Simulation summary

tetragonal InRuTaSc in P4mm | AM05 | volume: 18.2 Å³ per atom
tetragonal BiInSb₂O₈ in I-4 | GAM | hole mass (harmonic mean over directions): 1.783 m_e
trigonal WAl₂O₆ in P-31m | GGA-PBEsol | elastic constant C13: 169.5 GPa | elastic constant C33: 429.9 GPa | elastic constant C44: 219.1 GPa | Poisson's ratio (Hill average): 0.226 | longitudinal speed of sound in a polycrystal: 8.607 km/s | transverse speed of sound in a polycrystal: 5.119 km/s
tetragonal CoCr₈ in I4/mmm | MACE-MPA-0 (machine-learned potential) (remark: without LO-TO splitting) | highest zone-center phonon: 277 cm⁻¹
monoclinic C₁₃H₆Cl₂N₃O₂ in P2₁/c, -4.5% biaxial strain in the (001) plane | N12-SX | computed smallest direct gap: 1.242 eV
tetragonal Zn₄Pd₃Mn in P4/mmm, -2% biaxial strain in the (001) plane | MACE-MPA-0 (machine-learned potential) | energy relative to the unstrained cell: 1.124 meV/atom | mean in-plane stress, positive in tension: -0.466 GPa
Ca5Au4Mg in P4/mmm, -2.4% uniaxial strain along [001] | GGA-PBEsol | volume: 24.0 Å³ per atom
BaPbAg2Te2F2 in P4mm | CAM-B3LYP | computed band gap: 4.15 eV